Calculated properties

- amorphous SiO2 with 4.1 OH per nm², gain peak (mostly the O-H stretch of hydrogen-bonded OH bonded to Si; the lower in wavenumber of 2 such) in the infrared difference spectrum (after less before, reacting groups only, field normal to the surface, 20 cm-1 line width) of the step O-H* + O-Hf(OH)3* → (O)2Hf(OH)2* + H2O (earlier: HfCl4 binds at O-H and loses Cl as HCl, then H2O replaces the grafted group's Cl with OH, releasing HCl (three times)), 1.5 nm² cell: r2SCAN+rVV10 (remark: not checked against measurements; one small patch, and a learned potential made the glass; the product may have lower forms) infrared intensity gained (per cell, as that of one line of the same height) 290 km/mol